r2SCAN+D3(BJ) run on In2GaSeS3 (P3m1, No. 156), two-dimensional structure, 2-layer slab finished: mean distance to the nearest neighbour = 2.454 Å, height between the outermost atoms = 22.55 Å, mean spacing of the layers = 12.84 Å
GGA-PBEsol run on (110) PdPtS2 surface (Pmm2, No. 25), 15.1 Å thin film finished: mean distance to the nearest neighbour = 2.278 Å, distance between the film's outermost nuclei = 13.34 Å, shortest distance between two atoms = 2.222 Å
GGA-PBEsol run on CrFeTe2 (P-3m1), (10-10) surface, 6.9 Å film finished: mean distance to the nearest neighbour = 2.578 Å, distance between the film's outermost nuclei = 5.841 Å, shortest distance between two atoms = 2.549 Å
GGA-PBE run on Pt3Se2Te4 (Cm), (010) surface, 6.0 Å film finished: mean distance to the nearest neighbour = 2.564 Å, distance between the film's outermost nuclei = 3.919 Å, shortest distance between two atoms = 2.448 Å
GGA-PBEsol run on (010) Ag2CuSn surface (Pm, No. 6), 20.6 Å thin film finished: mean distance to the nearest neighbour = 2.745 Å, distance between the film's outermost nuclei = 18.70 Å, shortest distance between two atoms = 2.632 Å
GGA-PBEsol run on (010) NbVO5 surface (Cm, No. 8), 7.4 Å thin film finished: mean distance to the nearest neighbour = 1.732 Å, distance between the film's outermost nuclei = 6.313 Å, shortest distance between two atoms = 1.601 Å
r²SCAN run on (101) theta-Al2Cu surface, 3.8 Å thin film finished: mean distance to the nearest neighbour = 2.455 Å, distance between the film's outermost nuclei = 2.278 Å, shortest distance between two atoms = 2.435 Å
LDA run on AgLiS (Cmcm), (100) surface, 9.0 Å film finished: mean distance to the nearest neighbour = 2.346 Å, distance between the film's outermost nuclei = 7.130 Å, shortest distance between two atoms = 2.321 Å
GGA-PBE run on breithauptite (NiSb), (10-10) surface plane, 3.4 Å thin film finished: mean distance to the nearest neighbour = 2.559 Å, distance between the film's outermost nuclei = 1.941 Å, shortest distance between two atoms = 2.559 Å
GGA-PBEsol run on (110) Au3CuIn2 surface (P4mm, No. 99), 10.0 Å thin film finished: mean distance to the nearest neighbour = 2.776 Å, distance between the film's outermost nuclei = 7.847 Å, shortest distance between two atoms = 2.713 Å
GGA-PBE run on (100) LiAg3Cl4 surface (C2/m, No. 12), 6.4 Å thin film finished: mean distance to the nearest neighbour = 2.528 Å, distance between the film's outermost nuclei = 3.975 Å, shortest distance between two atoms = 2.481 Å
r²SCAN run on (001) HfTa2Si6 surface (C222, No. 21), 19.9 Å thin film finished: mean distance to the nearest neighbour = 2.583 Å, distance between the film's outermost nuclei = 17.85 Å, shortest distance between two atoms = 2.549 Å
GGA-PBE run on ScAlN2, film with its surfaces parallel to the (11-20) planes, t_film ≈ 9 Å, surface ∥ parent {110}_cubic, outermost Al → B finished: mean distance to the nearest neighbour = 1.895 Å, height between the outermost atoms = 7.706 Å, distance from a replaced site to the nearest atom of the rest of the film = 1.556 Å
GGA-PBEsol run on (010) Ta2NbN3 surface (Amm2, No. 38), 7.3 Å thin film finished: mean distance to the nearest neighbour = 2.132 Å, distance between the film's outermost nuclei = 5.691 Å, shortest distance between two atoms = 2.036 Å
rev-vdW-DF2 run on Ge2SbAlSe5 (P3m1, No. 156), two-dimensional structure, 2-layer slab finished: mean distance to the nearest neighbour = 2.729 Å, height between the outermost atoms = 28.99 Å, mean spacing of the layers = 15.95 Å
GGA-PBE run on (001) CuZnS4 surface (P21/c, No. 14), 8.9 Å thin film finished: mean distance to the nearest neighbour = 2.188 Å, distance between the film's outermost nuclei = 7.337 Å, shortest distance between two atoms = 2.060 Å